We ran PET-MAD-S 1.6 (machine-learned potential) on the (10-11) trigonal GST124 surface (7.5 Å film) and found that its surface energy is 0.2 J/m².
We ran PBEsol on a boron substitutional on nitrogen in Ti2AlN (P63/mmc) (1 in 8) and found that its density of states within about 0.4 eV of the Fermi level is 0.435 states/eV per atom.
When the (010) GeSiO4 surface (P21/c) (8.7 Å film) is calculated with r2SCAN, the calculated smallest direct gap is 3.822 eV.
When the (110) surface of GaAlN2 (P4/mmm) (14.5 Å film) is calculated with PBE0@PBE, the electron affinity is 2.8 eV.
When NbTi3C4 (Pmmm) is calculated with PET-OMAD-S (machine-learned potential), the bulk modulus is 249 GPa.
We ran r2SCAN on a neutral carbon vacancy defect (next to 3 Si and 1 Sn) in Sn2Si3C4Ge (P3m1) (40-atom cell) and found that its density of states within about 0.4 eV of the Fermi level is 0.122 states/eV per atom.
When neutral interstitial gallium in GaAl11 (Amm2) (36-atom cell) is calculated with PBEsol, the largest shift of a host atom is 0.664 Å.
We ran PBE0@PBE on the (11-20) surface of In2GaAlN4 (P3m1) (5.1 Å film) and found that its electron affinity is 4.1 eV.
We ran MACE-MPA-0 (machine-learned potential) on a neutral tellurium vacancy defect (next to 3 As) in Ge2As2Te5 (P-3m1) (36-atom cell, from the pure elements) (remark: doubtful: it includes the strain energy of another functional's geometry) and found that its formation energy is 1.1 eV.
When a nanosheet of FeCoP2S6 (C2) (2 layers) is calculated with HSE06, the magnetic moment is 0.5 μB per atom.
When neutral interstitial mercury in Cd4HgS5 (Cm) (30-atom cell, from the pure elements) is calculated with PBEsol (remark: doubtful: it includes the strain energy of another functional's geometry), the formation energy is 1.6 eV.
When a film, in (001) orientation, of calcium chloride (about 10 Å thick) is calculated with PBEsol, the ionization energy is 6.8 eV.